{"formula": "tetragonal NiRu6Al", "sg": "P4/mmm", "xc": "DFT (LDA)", "density of states within about 0.2 eV of the Fermi level [states/eV per atom]": 1.267}
{"formula": "tetragonal YBiO4", "sg": "I41/amd", "case": "-2.4% (001) biaxial strain", "xc": "DFT-PBEsol", "energy relative to the unstrained cell [meV/atom]": 11.29, "mean in-plane stress, positive in tension [GPa]": -4.785}
{"formula": "orthorhombic IrCo6Ti5", "sg": "Cmmm", "case": "cell parameters taken from IrCo6Ni5", "xc": "DFT-PBEsol", "density of states within about 0.4 eV of the Fermi level [states/eV per atom]": 1.069}
{"formula": "W2Ru7Pt", "sg": "P3m1", "xc": "SevenNet-0 (machine-learned potential)", "formation energy [eV per atom]": 0.06}